Computed values

When ordered WS$_{1.5}$Se$_{0.5}$ (space group P$\bar{6}$m2) (ordered, space group P$\bar{6}$m2, 15% unlike pairs) is calculated with SevenNet-l3i5 (machine-learned potential) (remark: doubtful: it includes the strain energy of another functional's geometry), the energy difference ΔE with respect to the P$\bar{3}$m1 arrangement having 20% dissimilar-atom pairs is -3.307 meV per atom.